DFT results

## polar orthorhombic (Pca21) ZrO2 with Y on 6.25% of the cation sites and Ta on 6.25% of the cation sites, (001) film at +2% biaxial strain, one quasi-random Zr28Y2Ta2O64 cell
PBEsol results
remark: not checked against measurements
one third of the trace of the static dielectric tensor at fixed strain: 29.7
film k value (static, out-of-plane, fixed strain): 30.2
mean high-frequency relative permittivity: 5.49
ε11^S (static, a = long axis): 24.2
static dielectric constant along b at fixed strain: 34.7
static dielectric constant along the polar c axis at fixed strain: 30.2

## rock salt TiC, diffusion of the B_C-V_C complex, path: the lowest for long-range travel
r2SCAN results
remark: a rival form or path lies close; not checked against measurements
pressure derivative of the migration barrier, dE_m/dP: 4.4 Å^3
strain derivative of the migration barrier for biaxial strain in the (001) plane (tensile positive), minimum over orientations: -165 meV/%
dE_m/dε for in-plane biaxial strain, (001) plane (ε > 0 in tension, max. over orientations): -77 meV/%
lower limit over orientations of the slope of hopping barrier versus tensile strain, uniaxial loading along [100]: -71 meV/%
max. dE_m/dε over orientations (uniaxial stress ∥ [100], tensile ε > 0): 0 meV/%

## amorphous Si3N4 with 4.3 NH2 and 4.3 NH per nm², reaction N-H* + MoCl5 → N-MoCl4* + HCl at a full inhibitor layer of acetic acid (bound by AcOH + NH2* → C2H3O2* + NH3; 4.3 per nm²), 1.16 nm² cell, gas at 10 Pa
transition-state theory on HSE06-D3(BJ)//r2SCAN+rVV10 results
remark: not checked against measurements; a higher saddle may lie on the way; from a constrained structure, not a true saddle; its edge-sharing tetrahedra may be unusually reactive; one patch of a glass that a learned potential made; the slab has a lower form; with estimated vibrations
Ea(from adsorbed state, 400 °C) in the Arrhenius rate law: 0.27 eV
log10 of the surface reaction rate constant relative to the adsorbed state, k in s⁻¹, T = 400 °C: 11.1
log10 of the reactive sticking probability at 400 °C: -1.8

## gas-phase ion-pair dissociation e⁻ + GaBr3(C2H4) → GaBr2(C2H4)⁺ + Br⁻ + e⁻
ωB97M-V//ωB97X-D3(BJ) results
remark: not checked against measurements
minimum energy thermochemically required for the reaction at 0 K: 7.15 eV